Calculated properties

evGW0@r²SCAN gives cubic IrAsTe (space group P2₁3) a calculated band gap of 1.18 eV.

PBEsol gives monoclinic PbSi₃C₃Sn (space group Pm) ((001)-plane biaxial strain: -2%) an electronic DOS in a window of about ±0.2 eV centered on the Fermi energy of 0.290 states/eV per atom, an E_strain of 9.889 meV atom⁻¹ and an avg. in-plane stress (+ = tension) of -5.143 GPa.

PET-OMat-S (machine-learned potential) gives hexagonal BiAgSr (space group P6₃mc) a lowest zone-center optical phonon frequency (negative if imaginary) of 42.25 cm-1.

optB88-vdW+SOC predicts that tetragonal HfTi₄C₄ (space group I4/m) has an electronic DOS in a window of about ±0.2 eV centered on the Fermi energy of 0.293 states/eV per atom.